c-elemental silicon, Sb<sub>Si</sub>–As<sub>Si</sub> complex, net magnetization 1 μB (q = +1), 0 μB (q = 0); HISS (remark: it has rearranged away from the named sites; the pair isn't bound at some charges; from an extrapolated curve; such values missed their lab check); Franck–Condon shift d<sub>FC</sub> in charge state 0, from the geometry of charge state +1 0.29 eV
amorphous oxide of In and Ga in the atomic ratio 2:1, Ga atom (bonded to 4 O; 3.62 Å from the defect) at an O vacancy holding one H (charge +1; as H on metal; the missing O was bonded to 4 In; nearest metals In at 2.2 Å, In at 2.2 Å, In at 2.5 Å, In at 2.6 Å and Ga at 3.6 Å); r2SCAN (remark: such values missed their lab check; a learned potential made the glass); ⁷¹Ga C_Q 21.1 MHz; η (EFG) 0.14
a-InGaZnO (In:Ga:Zn = 1:4:1), H atom (neighbours Ga at 1.57 Å (which has 4 O); nearest O at 2.48 and 2.48 Å) at an O vacancy with one H 2.3 Å away (charge 0; as H on metal; the missing O was bonded to 1 In and 2 Ga; the metals nearest to the vacant site are Ga at 1.7 Å, Ga at 2.0 Å, In at 2.2 Å, Zn at 3.1 Å and Ga at 3.2 Å); HSE06 on r2SCAN geometries (remark: not checked against measurements; a learned potential made the glass; this form is never the stable one in HSE06); isotropic hyperfine coupling a<sub>iso</sub>(¹H) 114 MHz; smallest-magnitude principal value of the ¹H hyperfine tensor 111 MHz; intermediate-magnitude principal value of the ¹H hyperfine tensor 112 MHz; largest-magnitude eigenvalue of the ¹H hyperfine matrix 119 MHz
Ga dangling bond (backed by two As and one O) with added O near the interface of Al2O3 on cation-terminated In0.5Ga0.5As(001), 0.4 Å from interface 1 into the In<sub>0.5</sub>Ga<sub>0.5</sub>As, whose upper (001) face is cation-terminated and abuts Al<sub>2</sub>O<sub>3</sub>; r2SCAN (remark: one site in one model; the site was built around H, so may be tight; a lower structure may be missing; the passivant also bonds to other atoms; includes a wider rearrangement of the stack; not checked against measurements); energy required to remove the O atom to a free neutral atom at fixed defect charge -1 5.77 eV; E<sub>b</sub> vs. free O atom (E<sub>F</sub> = E<sub>c</sub> of In<sub>0.5</sub>Ga<sub>0.5</sub>As, > 0 if bound) 4.86 eV
gaseous TiF4(CO), name: carbonyltetrafluorotitanium; ωB97M-V//ωB97X-D3(BJ); titanium 3d content of the orbital containing the added electron in the fragmented negative ion 73 %; fluorine 2p content of the orbital containing the added electron in the fragmented negative ion 14 %; fraction of the fragmented anion's excess-electron orbital lying outside the occupied free-atom shells 10 %; square root of the mean-square radius of the fragmented anion's excess-electron orbital 1.1 Å
intermediate in the aqueous cleavage of the Ge-N bond of Ge(OH)3-NHGeH3 (a cluster model of germanium oxynitride) by water, 3 further explicit waters, in pure water, associative path; at this point: adduct; ωB97M-V/SMD//B3LYP-D4; Wiberg bond index of the Ge–N bond to the leaving group 0.47; intrinsic atomic orbital partial charge on the central germanium atom 1.69 e; IAO atomic charge on the departing N atom -0.85 e
reaction MoCp(CO)2(NO)(g) + 21/4 O2(g) → Mo(s) + 4 CO2(g) + 3 CO(g) + 1/2 N2(g) + 5/2 H2O(g); ωB97M-V with measured sublimation enthalpies (remark: this method missed its lab check); ΔH<sub>r</sub> at 298 K -23.95 eV
Si substitution for Ru at the coincidence-lattice interface between RuAl(110) and O-terminated α-quartz SiO<sub>2</sub>(0001), solute at an Ru site, 2.5 Å from the interface plane, 1.26 nm² of interface per solute atom, matching 10:6 surface unit cells, rotated 0°, SiO<sub>2</sub> at 1.1% and -1% strain; r2SCAN (remark: not checked against measurements; an idealized interface, with no sites tried inside the SiO2; the partner has distorted; may not be fully relaxed; the host has moments that may be an artifact; the interface was relaxed in a higher electronic state); E<sub>seg</sub> relative to a substitutional site in bulk RuAl (negative if bound) -2.93 eV
zirconium(III) nitride (Fm-3m, cubic), migration of the Nb interstitial; r2SCAN; Bader atomic charge of niobium in the transition-state configuration 0.98 e; Nb magnetic moment at the saddle point 0 μB; V<sub>rel</sub> (saddle point) 26.6 Å³; shortest Nb-N interatomic distance at the saddle point 1.90 Å; shortest Nb-Zr interatomic distance at the saddle point 2.40 Å
metal-ferroelectric-metal stack of (001)-oriented P4mm BaTiO<sub>3</sub> and Al(001) electrodes at zero bias, 16 cation planes thick, ending in TiO2 below and BaO above, fcc Al strained to fit the film, started as one domain, polarized toward the top interface, polarity named as it started; r2SCAN+rVV10 (remark: the same calculation in HSE06 missed its lab check; the film split into two opposed domains, so its polarization and field are only means; an electrode reconstructed; carriers spilled into the film in r2SCAN+rVV10, so barriers and fields reflect a pinned band edge, not the interface; rough, as the potential in the film isn't linear); E<sub>C</sub> − E<sub>F</sub> at the interface that the polarisation points away from -0.20 eV; E<sub>C</sub> − E<sub>F</sub> at the interface that the polarisation points towards -0.58 eV; hole SBH at the interface on the tail side of the polarization vector 2.35 eV; hole SBH at the interface on the head side of the polarization vector 2.73 eV
Hf(NH<sub>2</sub>)Br<sub>3</sub>* → Hf(HBr)(NH)Br<sub>2</sub>* on Hf/N-terminated HfN(100); rev-vdW-DF2 (remark: this method puts whole depositions too far uphill); reaction energy E<sub>rxn</sub>, non-interacting separate adsorbates 2.78 eV
hydrogen-covered germanium (001) 2×1 surface, reaction SnCl2(g) + H* → SnHCl2* (insertion in a surface bond) at a surface Ge atom, A = 2.56 nm² per surface cell; rev-vdW-DF2//r2SCAN+rVV10 (remark: not checked against measurements); adsorption energy before reaction, E(adsorbed) − E(separated) -0.65 eV; energy change on going from the separated reactants to the product -0.43 eV